G₀W₀@r2SCAN, with spin-orbit coupling where it matters, at 300 K run on Cd2Ge3O8 in P4_332, cubic finished: DOS mass of holes mdh from G0W0 quasiparticle bands = 12.85 mₑ